Computed values

HSE06 on r²SCAN geometries gives an O atom (bonded to 2 In and 1 Ga; 2.74 Å from the defect) at an O vacancy (charge 0; the missing O was bonded to 2 In and 1 Ga; nearest metals Ga at 1.6 Å, In at 1.7 Å, In at 2.5 Å, In at 3.5 Å and In at 3.5 Å) in a-InGaZnO$_4$ cooled at a rate of 270 × 10¹² K/s (remark: such values missed their lab check; a learned potential made the glass) a quadrupole coupling C_Q of ¹⁷O of 3.73 MHz.
r2SCAN meta-GGA gives H_O (one H on an O site) in amorphous In-Sn-Zn oxide with In:Sn:Zn = 1:1:1 (charge state +1, H bonded to Sn (1.76 Å), closest O 2.82 Å away from H) (remark: a learned potential made the glass; this method's wavenumbers just missed their lab check) a highest harmonic wavenumber of H of 1666 cm-1 and a Bader charge of H of -0.40 e.
BEEF-vdW on rescaled rev-vdW-DF2 geometries gives the Ge_Mo defect 5.2 Å below the Mo(111) surface (remark: the same calculation in rev-vdW-DF2 missed its lab check on pure metals) a substitution energy (Ge taken from solid Ge, Mo returned to solid Mo) of 0.45 eV.
HSE06-D3(BJ)//r²SCAN+rVV10 predicts that the reaction Y* + 3 HCl(g) + pyridine(g) → Y vacancy holding 3 H + YCl3(py)(g) (py = pyridine) at a top Y atom (originally bonded to 5 O) on adsorbate-free Y$_2$O$_3$(111) (bixbyite) (1.94 nm² supercell) (remark: not checked against measurements) has an overall reaction energy per atom removed of -1.84 eV.
ωB97M-V/SMD//B3LYP-D4 predicts that Sn-N scission by OH⁻ at an oxidized Sn nitride surface (aqueous, cluster model Sn(OH)$_3$-NHSn(OH)$_3$) (hydrolysis reaction, 3 additional explicit waters, etchant concentration 1 mol/L) (remark: this method missed its lab check; the change with temperature is unreliable; the metal has fewer neighbors than in many solids, so may react far more easily than its film; the metal may hold too few waters; ωB97M-V's barriers on metals are below measured ones; forms with a further bridge, which can be much lower, were left out) has a Gibbs energy barrier at 80 °C (largest rise from the reactants or any minimum reached first) of 54.0 kJ/mol and a log10 of the Eyring rate per bond in s⁻¹ (80 °C, 1 mol/L of etchant) of 4.9.
scalar-relativistic PBE0 gives the Ag + Sn system (two neutral atoms in free space) (lowest state found, E(AB) − E(A) − E(B)) (remark: not checked against measurements) an interaction energy (0.35 Å apart) of 8931.3 eV, an interaction energy (0.4 Å apart) of 6170.9 eV, an interaction energy (0.45 Å apart) of 4466.2 eV, an interaction energy (0.5 Å apart) of 3328.9 eV, an interaction energy (0.6 Å apart) of 1896.1 eV and an interaction energy (0.7 Å apart) of 1088.9 eV.
ωB97M-V//PBE0-D3(BJ) predicts that the gas-phase reaction TiPh(OMe)3 → Ti(OMe)3 + Ph (remark: not checked against measurements) has a bond dissociation enthalpy at 298 K of 271.5 kJ/mol, a Gibbs energy of reaction at 298 K and 1 bar of 211 kJ/mol, a Gibbs energy of reaction at 500 K and 1 bar of 168 kJ/mol and a Gibbs energy of reaction at 700 K and 1 bar of 125 kJ/mol.
r²SCAN+rVV10 predicts that a hexagonal wurtzite Al$_{0.67}$Sc$_{0.33}$N(0001) slab between the N-terminated (111) surfaces of two VN electrodes shorted together (8-cation-plane alloy slab with ordered zigzag chains of the minor cation, VN in the NaCl structure epitaxially strained to the slab, atomically abrupt contacts, no domain walls) (remark: not checked against measurements; an electrode reconstructed) has an out-of-plane zero-field polarization of the structure in the film's middle (counted from the layered hexagonal structure) of 104.6 μC/cm² and an out-of-plane strain in the film's middle (relative to the bulk at the same in-plane lattice) of 0.0 %.
r²SCAN+rVV10 predicts that Mo(NtBu)2(NMe2)2 adsorbed on dried amorphous SiO2, with strained, exposed Si and 1.4 free OH per nm² (non-dissociative adsorption, θ = 0.34 nm⁻²) (remark: one small patch, and a learned potential made the glass; the surface is metastable, as it has a lower form) has a net Bader charge on the adsorbate of 0.02 e and a vacuum level shift on adsorption of -1.03 eV.
r²SCAN+rVV10 gives wurtzite-structure GaN with 33.3% of its cation sites occupied by Y ((0001)-oriented film at +3% biaxial strain, single Ga$_{32}$Y$_{16}$N$_{48}$ special quasirandom structure) (remark: not checked against measurements) a longitudinal sound speed along c at open circuit of 6.49 km/s.
HSE06 + one-dimensional multiphonon theory gives C on Si's site next to interstitial H in beta-Si3N4 [P63/m] (net spin 1 μB at charge -2 and 0 μB at charge -3, in a metastable form at charge -3) (remark: it has rearranged away from the named sites; one charge is never the lowest (negative U); the repulsion is overstated; such values missed their lab check badly, and real capture can be far faster) a direct multiphonon capture cross-section at 300 K (electron capture at charge -2) of 6.9e-20 cm², a direct multiphonon capture cross-section at 150 K (electron capture at charge -2) of 2.1e-21 cm², a direct multiphonon capture cross-section at 450 K (electron capture at charge -2) of 3.6e-19 cm², a direct multiphonon capture coefficient at 300 K (electron capture at charge -2) of 9.6e-13 cm³/s and an activation energy of the capture cross-section near 300 K (electron capture at charge -2) of 0.11 eV.
r²SCAN+rVV10//rev-vdW-DF2 gives the loss of one H atom from adsorbed NH$_2$NH to the Ir(211) surface, leaving NH$_2$N* and H* (remark: the same calculation in rev-vdW-DF2 missed its lab check) an activation barrier from the adsorbed reactant of 1.17 eV.
RPBE//rev-vdW-DF2 gives the reaction cyclo[CH2CH2CH2CHCH2CH2CHCH]* → cod* + H* on Al/Ir-terminated IrAl(110) (cod: 1,5-cyclooctadiene) (remark: not checked against measurements) a reaction energy (each species adsorbed separately) of -0.47 eV.
BEEF-vdW on rescaled rev-vdW-DF2 geometries gives As in place of one Si atom 1.5 Å below the Si-terminated IrSi(011) surface (axes b < a < c) (remark: the same calculation in rev-vdW-DF2 missed its lab check on pure metals) a substitution energy (As taken from gaseous AsH3 minus 3/2 H2, Si returned to solid Si) of 0.26 eV.
r²SCAN+rVV10//rev-vdW-DF2 gives the reaction CH2CCHC* → CHCCHC* + H* on Ru(10-11) (remark: the same calculation in rev-vdW-DF2 missed its lab check) an activation barrier from the adsorbed reactant of 0.30 eV.
LDA on r²SCAN+rVV10 geometries gives Hf in place of Zr at the 180° domain wall on (100) in polar orthorhombic (Pca21) Hf0.5Zr0.5O2 (with the tetragonal pattern reversed and the polar layers in register, cations ordered in planes that alternate along c, charge 0, defect at (0.5, 0, 0.5) of the non-polar parent's cell, one defect per 51 Å² of wall, wall moving with oxygen crossing the cation plane) (remark: not checked against measurements) a barrier for the wall to step through the defect (easier direction) of 0.128 eV, a barrier for the wall to step through the defect (harder direction) of 0.147 eV, a highest overall climb for the wall to pass the defect (easier direction) of 0.157 eV, a highest overall climb for the wall to pass the defect (harder direction) of 0.160 eV and a barrier for the same area of wall without the defect of 0.138 eV.